Computed values

Crystal & Symmetry & System & Theory & Remark & Result \\
\hline
intermetallic TaCu2Zn3 & #123 & (110) surface, 8.0 Å film & HSEsol+SOC & - & near-Fermi-level density of states (DOS, window half-width ≈ 0.2 eV) 0.356 states/eV per atom \\
barium strontium aluminum oxide BaSr2AlO & #123 & - & HSE06 & - & E_f -1.12 eV/atom \\
intermetallic CoAg2Cu & #25 & - & PBEsol & - & near-Fermi-level density of states (DOS, window half-width ≈ 0.4 eV) 0.888 states/eV per atom; spin polarization P close to the Fermi level -64.45 %; Hill shear modulus 40.52 GPa; isotropic Young's modulus in the Voigt–Reuss–Hill (VRH) scheme 111.3 GPa; maximum atom-resolved spin moment 1.663 μB; Voigt-Reuss-Hill Poisson ratio ν_VRH 0.373 \\
tI32-BaGe3 & - & La_Ba center (12-fold site), 1 in 8 & HSE06 & doubtful: it includes the strain energy of another functional's geometry & substitution energy E_sub -0.67 eV \\